compound  system  method  remark  anharmonic wavenumber (Morse estimate) [cm-1]
α-cristobalite SiO$_{2}$(101) with a single-silanol density of 4.9 nm⁻²  band of the O-H stretch of hydrogen-bonded OH bonded to Si (one mode per cell) at the reacting site before the step Hf-O-H* + SiH3(NiPr2) → Hf-O-SiH3* + HNiPr2 (earlier: HfCl4 binds at O-H and loses Cl as HCl, then H2O replaces the grafted group's Cl with OH, releasing HCl (three times)), computational cell 1.6 nm² in area  r2SCAN+rVV10  such values missed their lab check in r2SCAN+rVV10; rough for a hydrogen-bonded group  3090
amorphous Si3N4 with 4.3 F and 4.3 NH per nm²  band of the N-H stretch of hydrogen-bonded NH bonded to two Si (one mode per cell), computational cell 1.2 nm² in area  r2SCAN+rVV10  such values missed their lab check in r2SCAN+rVV10; one small patch, and a learned potential made the glass; rough for a hydrogen-bonded group  3349